Computed values

## Zr6FeAl2 (P-62m), (11-20) surface plane, 2 Zr termination above FeAl2
r²SCAN results
work function: 3.44 eV

## YBi2Cu2O4Se2 (I4/mmm), (101) surface plane, O termination above Bi
r²SCAN results
work function: 4.91 eV

## PrPtAl (Pnma), (100) surface, ending in Pr over Al
r²SCAN results
tensile surface stress averaged over directions: 1.7 N/m

## double perovskite Sr2InTaO6, indium-on-strontium antisite defect (In(Sr)), under the most favorable growth conditions for the defect
r²SCAN with HSE06 band edges results
formation energy with Fermi level at valence band top (charge +1): -1.91 eV
formation energy with Fermi level at valence band top (charge 0): 1.76 eV
formation energy with Fermi level at valence band top (charge -1): 4.99 eV